rhombohedral Ca3WO6 (R-3), vanadium atom occupying a W lattice site (site 1 of 2), 1 out of 4; r²SCAN+D3(BJ); energy of substitution: 2.73 eV
trigonal Mn6CN2 (P-31m), P_N, 1 out of 6; PBEsol; energy of substitution: 1.96 eV
hexagonal RbTe (P-62m), P_Te (site 2 of 2), 1 out of 18; r²SCAN+rVV10 (remark: doubtful: the cells may differ in a second way, such as a distortion that only some of them made, so their differences needn't come from the stated change); energy of substitution: 2.06 eV
La2PdCu3Sn4 (C222), Sb substituting for Sn (site 2 of 3), 1 in 12; HSE06; energy of substitution: -0.15 eV
tetragonal PtAu2 (I4/mmm), Ni_Pt, 1 out of 9; optB88-vdW (remark: doubtful: it includes the strain energy of another functional's geometry); energy of substitution: 0.13 eV
monoclinic Zr6C2NSe3 (C2/m), I_Se (site 1 of 2), 1 out of 9; r²SCAN; energy of substitution: 2.57 eV
Hf2Zr2S5Te3, As substituting for S (site 3 of 5) in a sheet, 1 in 15; PBEsol (remark: doubtful); energy of substitution: 2.31 eV
HfCoSi (Pnma), Cd substituting for Hf, 1 in 8; r²SCAN-L (remark: doubtful: it includes the strain energy of another functional's geometry); energy of substitution: 2.78 eV
ZnGa2O4 spinel, Hf_Ga, 1 out of 8; GAM; energy of substitution: -1.60 eV
Sn2S3, Cl_S (2-fold site) in a sheet, 1 out of 18; MS0 (remark: doubtful: it includes the strain energy of another functional's geometry); energy of substitution: -0.41 eV
trigonal Pt2In3 (P-3m1), Au_Pt, 1 out of 18; PBEsol; energy of substitution: 0.80 eV
cubic TaMn4Rh (F-43m), vanadium atom occupying a Mn lattice site, 1 out of 16; HSE06 (remark: doubtful: the cells may differ in a second way, such as a distortion that only some of them made, so their differences needn't come from the stated change); energy of substitution: -2.81 eV
K3Ta2PbO9 (P-3m1), Ba substituting for K (site 1 of 2), 1 in 6; r²SCAN+SOC; energy of substitution: -4.89 eV
trigonal In4Al2P3As3 (P3m1), Pb_Al (site 1 of 2), 1 out of 8; r²SCAN+rVV10; energy of substitution: 1.92 eV
ZrSSe (P3m1), As substituting for Se (site 5 of 5), 1 in 15; rVV10; energy of substitution: 1.97 eV
tetragonal MgPt2Ga (I4/mmm), Li_Mg, 1 out of 8; PET-OMat-S (machine-learned potential); energy of substitution: -0.10 eV
InGa2P3 (P3m1), Si substituting for Ga (site 3 of 4), 1 in 12; r²SCAN; energy of substitution: 1.68 eV
Nb2Pd9In (P4/mmm), Pt substituting for Pd (site 4 of 4), 1 in 18; BLYP (remark: doubtful: it includes the strain energy of another functional's geometry); energy of substitution: -0.27 eV
orthorhombic SrPdPt2O6 (Cmmm), Cu_Pd, 1 out of 4; HSE06 (remark: doubtful: it includes the strain energy of another functional's geometry); energy of substitution: 0.02 eV
orthorhombic SrNi2Ga2 (Cmme), Pd_Ni (5-fold site), 1 out of 12; PBEsol; energy of substitution: -0.86 eV
rhombohedral Pb2AlTaO6 (R-3), Ge_Al, 1 out of 4; r²SCAN; energy of substitution: 6.17 eV
rhombohedral MgHf2C (R-3m), Si_C, 1 out of 13; r²SCAN (remark: doubtful); energy of substitution: 2.83 eV
triclinic Al3As2Sb (P1), Sn_Al (site 4 of 6), 1 out of 12; TPSS (remark: doubtful: it includes the strain energy of another functional's geometry); energy of substitution: 1.29 eV
FeSi-type PtAl, Mo_Al, 1 out of 16; PBEsol; energy of substitution: 3.27 eV
Ca4Bi2O (I4/mmm), Ge substituting for Bi, 1 in 10; PBEsol (remark: doubtful); energy of substitution: 1.23 eV
Hf2Si (I4/mcm), Na substituting for Si, 1 in 8; r²SCAN; energy of substitution: 5.52 eV
orthorhombic Au2Sn2Sb (Cmc21), Pb_Sn (next to 3 Au and 1 Sb), 1 out of 12; OFR2 (remark: doubtful: it includes the strain energy of another functional's geometry); energy of substitution: 0.06 eV
monoclinic Sc6BSe5 (C2/m), Br_Se (site 3 of 3), 1 out of 15; HSE06; energy of substitution: 1.47 eV
Y6Co2Zn (Immm), Hf substituting for Y (13-fold site), 1 in 24; r²SCAN+SOC (remark: doubtful: it includes the strain energy of another functional's geometry); energy of substitution: 0.30 eV
orthorhombic Si4CGe3 (Pmm2), N_C, 1 out of 4; HSE06 (remark: doubtful: it includes the strain energy of another functional's geometry); energy of substitution: -1.24 eV
cubic ScHfMn4 (F-43m), vanadium atom occupying a Mn lattice site, 1 out of 16; PET-OMat-S (machine-learned potential); energy of substitution: 0.07 eV
orthorhombic CsNa2F3 (Immm), O_F (6-fold site), 1 out of 15; PBEsol; energy of substitution: 4.24 eV